Task: estimate the r²SCAN result for Y6Fe2Au in No. 71.
Answer: per-atom electron population of the occupied Y(4d) states 2.1, band center ε_4d − E_F of occupied Y states -1.38 eV, per-atom electron population of the occupied Fe(3d) states 6.8, band center ε_3d − E_F of occupied Fe states -2.21 eV, per-atom electron population of the occupied Au(5d) states 9.5 and band center ε_5d − E_F of occupied Au states -4.80 eV

Task: estimate the r²SCAN result for BaMg2Ru2O7 in No. 139.
Answer: shortest Ru–O distance 1.94 Å, shortest Mg–O distance 2.04 Å and shortest Ba–O distance 2.86 Å

Task: estimate the r²SCAN+rVV10 result for Y3BiTe2 in No. 71.
Answer: C11 107 GPa, C12 16.7 GPa, C13 72.1 GPa, C22 165 GPa, C23 15.9 GPa and C33 107 GPa

Task: estimate the r²SCAN result for Ni2PdGa3 in P4/mmm.
Answer: real part of the relative permittivity at 633 nm 1.3 and imaginary permittivity ε″ at 633 nm 9.4